First-principles data

Compound & Symmetry & Case & Theory & Remark & Result \\
\hline
wurtzite ZnO & #186 & vacant zinc site, defect charge 0, total spin 1, approximate point group Cs & r2SCAN on HSE06 geometries & - & sum of O atomic spin populations 1.82 electrons; sum of Zn atomic spin populations 0.17 electrons \\
the aqueous oxidation of the Ge-H bond of Ge(GeH3)(OH)2-H (a cluster model of germanium) by H2O2 & - & 3 further explicit waters, etchant at 1 mol/L, one-step oxidation & ωB97M-V/C-PCM//B3LYP-D4 & this method missed its lab check; the change with temperature is unreliable; B3LYP-D4 and ωB97M-V disagree, so the saddle may be misplaced; probably too high, as this functional overestimates saddles with a long O-O bond; ωB97M-V's barriers for Ge and SiGe are far above those from measured etch rates & log10 of the pseudo-first-order Eyring rate constant per bond in s⁻¹ at 80 °C and 1 mol/L etchant -12.3 \\
CH₃NN on the (111) surface of platinum & - & - & rev-vdW-DF2 & this method missed its lab check & formation energy (gas-phase references: CH₄, NH₃, H₂) 2.28 eV \\
N₂O on H-terminated Si₀.₅Ge₀.₅(100)-(2×1), with one H per dimer atom & - & coverage 0.82 per nm², reacted: split into N2 (unbound) and O (on Si), 1 N-O bond opened & ωB97M-V//r2SCAN+rVV10 & not checked against measurements; one random arrangement of the alloy; other products may be lower & reactive adsorption energy E_ads vs. gas-phase adsorbate (more negative = stronger binding) -4.81 eV \\
amorphous InGaZnO4 of low density (5.24 g/cm³) & - & Ga atom (bonded to 4 O; 3.80 Å from the defect) at interstitial H (charge -1; as a hydroxyl; nearest metals Zn at 2.5 Å, In at 2.5 Å, In at 2.6 Å, Zn at 2.6 Å and In at 3.6 Å) & r2SCAN & not checked against measurements; a learned potential made the glass; metals trap two of the electrons, and in HSE06 such forms are almost never as stable as charge +1; includes a lasting rearrangement of the glass; without the cell's charged background, about 0.2 eV higher per unit of positive charge; with the core hole its sign may differ & initial-state Ga 1s binding energy relative to the average for gallium in the defect-free film -0.06 eV; Ga 1s binding energy shift in the initial-state approximation, relative to the same atom without the defect -0.02 eV \\
In-Zn-O in the amorphous phase (In:Zn at. ratio 1:1) & - & Zn atom (bonded to 5 O at 1.97 to 2.37 Å), non-defective cell, melt-quench realization 4 & r2SCAN with semicore states & such values missed their lab check; a learned potential made the glass & zinc-67 quadrupolar coupling C_Q 14.2 MHz \\
loss of one Br atom from adsorbed SiBrI₂ to the surface, forming SiI₂* and Br*, on Si-terminated TaSi₂(101̄2) & - & - & harmonic transition-state theory on RPBE//rev-vdW-DF2 & - & base-10 logarithm of the forward reaction rate constant in s⁻¹ at 200 °C 9.6; base-10 logarithm of the forward reaction rate constant in s⁻¹ at 300 °C 10.1; base-10 logarithm of the forward reaction rate constant in s⁻¹ at 400 °C 10.4; log₁₀(k_−1/s⁻¹), reverse step, per site with θ = 1 for each reacting adsorbate, T = 300 °C 8.2 \\
clean Si(100)-p(2×2) with buckled dimers & - & reacted SiF4 (split into F3Si (on Si) and F (on Si)), surface concentration Γ = 0.85 nm⁻² & r2SCAN on r2SCAN+rVV10 geometries & other products may be lower & change in vacuum level on adsorption (after minus before) 0.43 eV \\
ScF₃ (bulk) & Pm-3m & etch reaction ScF3(s) + 3 HCl(g) → ScCl3(g) + 3 HF(g) & HSE06-D3(BJ)//r2SCAN+rVV10 & only r2SCAN+rVV10 has a lab check's verdict & overall reaction energy per removed atom 3.92 eV \\
gas-phase TaF₂⁺ production via e⁻ + TaF₂(NH₂) → TaF₂⁺ + NH₂ + 2e⁻ & - & - & B2GP-PLYP-D3(BJ)//ωB97X-D3(BJ) & not checked against measurements & thermochemical threshold E_th(0 K) 12.60 eV \\
Co & #225 & free-standing (100) slab, 0.69 nm thick,, 4 ML thick & r2SCAN on rescaled PBEsol geometries & a lower magnetic state may have been missed & DOS at E_F 0.710 states/(eV atom) \\
amorphous In-Ga-Zn-O (In:Ga:Zn = 3:1:1) & - & O atom (neighbours In at 2.06 Å (which has 5 O), In at 2.09 Å (5 O), In at 2.15 Å (5 O)), no defects, quench #1, broadening = 1 eV, energy calibrated to expt. ZnO peak & r2SCAN with half a core hole & such values missed their lab check; a learned potential made the glass & photon energy at which the O K-edge absorption cross section first reaches 0.25 Mb 531.48 eV; E_centroid (O K-edge XAS, 528–548 eV) 538.22 eV; photon energy at the only peak of the oxygen K-edge X-ray absorption spectrum 536.5 eV \\
wurtzite GaN containing 4.17 at.% dysprosium relative to total cations & - & zero external stress, random alloy modelled by one Ga₄₆Dy₂N₄₈ SQS & PBEsol & not checked against measurements & ε_⊥(0) relative to c at fixed strain 10.40; low-frequency dielectric constant for E ∥ c, clamped cell 11.57 \\
rutile TiO2 with 2 La for Ti and 1 O vacancy in 8 formula units & - & lowest arrangement found, (110) film at 0% biaxial strain, space group P1, the ideal rutile cell's axes a ≤ b & PBEsol & not checked against measurements; the rutile cell is partly reconstructed; for one orientation of the dopants; undoped rutile TiO2 comes out much too soft; includes local shifts around the defects & average polar displacement of Ti along a 0.040 Å; average polar shift of Ti in the b direction 0.031 Å; mean Ti polar displacement ⟨u_c⟩ 0.027 Å; P_ion (formal charges) 6.2 μC cm⁻² \\
clean Ge(001)-2×1 & - & reaction As (adatom) + Ge (top layer) → As (top layer) + Ge (adatom) (an adatom's exchange into the top layer), 2.56 nm² cell & transition-state theory on HSE06-D3(BJ)//r2SCAN+rVV10 & not checked against measurements; its electronic state is in doubt & decadic logarithm of the kinetic constant for passing over the barrier, k in s⁻¹, at 300 °C 4.7; decadic logarithm of the kinetic constant for passing over the barrier, k in s⁻¹, at 400 °C 5.8; decadic logarithm of the kinetic constant for passing over the barrier, k in s⁻¹, at 500 °C 6.7 \\
Al(CH₃CH(CH₂)CH₃)Cl(ads) on RuAl(100) (Al-terminated) & - & - & rev-vdW-DF2 & - & net adsorbate charge (Bader partitioning of the electron density) 0.23 e; ΔΦ_ads at an area of 1.07 nm² per adsorbate 0.13 eV; top harmonic vibrational frequency of the adsorbed species 2997 cm^-1 \\